Calculated properties

crystal & space group & theory & refractive index n$_{a}$ at 589 nm & index of refraction along b at a wavelength of 589 nm & refractive index for 589 nm light polarised parallel to the c-axis \\
\hline
SrCuCmSe$_{3}$ & Cmcm, #63 & r2SCAN+rVV10 shifted to the HSE06 gap & 2.90 & 2.80 & 2.92 \\